First-principles data

* CsYZr2O6 [#123]: PBE volume per atom 14.5 Å3/atom
* Hf4CN3 [#221]: PET-MAD-S 1.6 (machine-learned potential) volume per atom 11.8 Å3/atom